Q: What does PBE give for ZnGeO3 (zinc metagermanate) (No. 12)?
A: The volume per atom is 11.8 Å³/atom.

Task: estimate the LDA result for the (110) facet of chalcopyrite silver gallium sulfide (t_film = 6.1 Å).
Answer: IP 6.18 eV